Calculated properties

B3LYP-D4/C-PCM predicts that the Si(SiH₃)(OH)₂-SiH₃ silicon model cluster at the second transition state of aqueous H₂O₂ oxidation of its Si-Si bond (4 further explicit waters, etchant at 1 mol/L, multistep oxidation; at this point: Si-O forms, Si-Si breaks, O-O breaks and H transfer) has a Si-Si bond distance (bond to the leaving group) of 2.450 angstrom and a magnitude of the unstable-mode frequency of 396 cm⁻¹.